Computed values

crystal & space group & case & theory & remark & result \\
\hline
In2AlGaO6 & Cm & - & HSE06+D3(BJ) & - & onset of strong absorption (10 per μm) 4.947 eV; reflectance at 589 nm 8.703 %; refractive index at 589 nm 1.837; extinction coefficient at 589 nm 0.000; refractive index at 193 nm 2.009; extinction coefficient at 193 nm 0.344 \\
Mg3Zn5Se4Te4 & Pm & - & DFT (LDA) & - & theoretical widest gap near the Fermi level 0.906 eV; theoretical gap between filled and empty levels 0.906 eV \\
SrPtAs & P6̄m2 & - & r²SCAN+SOC & - & density of states within about 0.2 eV of the Fermi level 0.508 states/eV per atom; mean Fermi velocity 5.668 10⁵ m/s \\
TaCu₂Al & P4mm & (110) facet, 9.9 Å film & DFT-r2SCAN & - & density of states within about 0.2 eV of the Fermi level 0.511 states/eV per atom \\
MgCN₂ & Pnma & point defect P_{N} (site 2 of 2), 1 in 16 & SevenNet-0 (machine-learned potential) & - & substitution energy 2.80 eV \\
K3Ag2F7 & Ccce & neutral Ag vacancy, 24-atom cell, from the pure elements & vdW-DF-cx & doubtful: it includes the strain energy of another functional's geometry & formation energy 2.36 eV \\
LaPd₆Bi & P4/mmm & point defect Ni_{Pd} (next to 4 La and 8 Pd), 1 in 24 & DFT-r2SCAN & - & density of states within about 0.4 eV of the Fermi level 0.376 states/eV per atom \\
SnGe9Si6 & R3m & neutral Ge vacancy (site 7 of 9), 48-atom cell, from the pure elements & optB86b-vdW & doubtful: it includes the strain energy of another functional's geometry & formation energy 1.74 eV \\
K₃Ta₂FeO₉ & P3̄m1 & neutral point defect v_{Ta}, 30-atom cell, from the pure elements & DFT-HSE06 & doubtful: it includes the strain energy of another functional's geometry & formation energy 16.34 eV \\
Nb₅Mo₄Fe & P4/mmm & (110) facet, 9.0 Å film & HISS & doubtful & work function 4.59 eV \\
Pd₁₂AuBi₃ & P4/mmm & point defect Ni_{Pd} (site 2 of 5), 1 in 24 & BEEF-vdW & - & density of states within about 0.4 eV of the Fermi level 0.589 states/eV per atom \\
fluorite-type NiSi₂ & - & point defect W_{Ni}, 1 in 16 & DFT (LDA) & doubtful: it includes the strain energy of another functional's geometry & substitution energy 1.90 eV \\
Sc₃PTe & P2₁/m & point defect Br_{Te}, 1 in 6 & HISS & - & density of states within about 0.4 eV of the Fermi level 0.514 states/eV per atom \\
Zr₃GeN & Cmcm & point defect Mo_{Zr} (14-fold site), 1 in 18 & AM05 & - & density of states within about 0.4 eV of the Fermi level 0.469 states/eV per atom \\
TiCu₂Al₄ & R3m & (112̄0) facet, 4.2 Å film & rev-vdW-DF2 & doubtful: it includes the strain energy of another functional's geometry & surface energy 1.37 J/m² \\
Ca₃SiO & Imma & point defect Ir_{Ca} (10-fold site), 1 in 18 & PET-OMat-S (machine-learned potential) & - & substitution energy 3.56 eV \\